Computed values

Calculations on orthorhombic H1 Nb2 Sn1 V1 (Ama2, orthorhombic) with r2SCAN meta-GGA yield a magnetic moment per atom of 0.00 μB per atom.
Calculations on MnSbO3 (Pnma) with r2SCAN+U yield a magnetic moment per atom of 0.00 μB per atom.